Calculated properties

With HSE06 hybrid DFT, we obtain for PdFeYSi$_2$ (I$\bar{4}$m2) a density of states within about 0.4 eV of the Fermi level of 0.267 states/eV per atom. Calculations on a neutral Mo vacancy (V$_{Mo}$) in Ga$_5$MoSc$_2$ (I4mm) (simulation box of 32 atoms) with r²SCAN+SOC yield a density of states within about 0.4 eV of the Fermi level of 0.399 states/eV per atom.